First-principles data

compound, symmetry, functional, formation energy [eV per atom]
cubic Si3Zr, "Pm-3m, No. 221", DFT (LDA), -0.23